DFT results

Q: What does r²SCAN give for rhombohedral SbSiTe3 (R-3)?
A: The minimum anti-site pair energy is 1.19 eV.

Task: estimate the r2SCAN+rVV10 result for Mg$_{3}$Te$_{4}$Zn (#215).
Answer: minimum anti-site pair energy -0.05 eV